C15H12N2O2 in P-1, triclinic
functional: r2SCAN+rVV10
nearest neighbours (C–H): 1.08 Å
nearest neighbours (C–O): 1.21 Å
nearest neighbours (C–N): 1.33 Å
nearest neighbours (C–C): 1.38 Å

CrMnS4 in P2/m, monoclinic
functional: r2SCAN+rVV10
states at the Fermi level per eV per atom of its element (Mn 3d): 0.061
states at the Fermi level per eV per atom of its element (Cr 3d): 0.58
states at the Fermi level per eV per atom of its element (S 3p): 0.36

Pd2Pt3In2 in C2/m
functional: r²SCAN
mean Bader basin volume (Pd): 16.4 Å³
mean Bader basin volume (Pt): 17.9 Å³
mean Bader basin volume (In): 14.2 Å³

Rh3Th in Pm-3m, cubic
functional: r²SCAN
electrons per atom (filled shells, Th 6d): 2.7
band centre from the Fermi level (filled shells, Th 6d): -3.03 eV
electrons per atom (filled shells, Th 5f): 0.8
band centre from the Fermi level (filled shells, Th 5f): -2.02 eV
electrons per atom (filled shells, Rh 4d): 8.2
band centre from the Fermi level (filled shells, Rh 4d): -2.33 eV

NiPdF6 in Fm-3m
functional: r2SCAN+U
formation energy: -1.71 eV/atom

AgAuBa2P2 in P-6m2, hexagonal
functional: r2SCAN+rVV10
states at Fermi level with spin-orbit coupling: 0.017 per eV per atom

PS2Sc6Se3 in C2/m, monoclinic
functional: r²SCAN
remark: metallic, and in good metals electrons carry most of the heat
bulk over shear modulus: 1.65
longitudinal sound speed: 6.22 km/s
transverse sound speed: 3.60 km/s
mean sound speed: 4.00 km/s
Debye temperature: 444 K
minimum lattice thermal conductivity: 1.0 W/(m K)

B4HfTa in Immm, orthorhombic
functional: r²SCAN
bulk modulus: 286 GPa